First-principles data

Crystal; Symmetry; System; Theory; Result
magnesium zinc oxide MgZnO₂; P3m1; -2.4% biaxial strain in the (0001) plane; rigid-ion Morse (force field); "E(ε) − E(0) 10.36 meV atom⁻¹; average in-plane stress (σxx + σyy)/2 (tensile > 0) -5.951 GPa"
Ni5Ga3; Cmmm; +2% uniaxial strain along [001], other dimensions held; PET-OMAD-S (machine-learned potential); "E(ε) − E(0) 3.459 meV atom⁻¹; longitudinal stress in uniaxial tension (+) or compression (−) 4.915 GPa"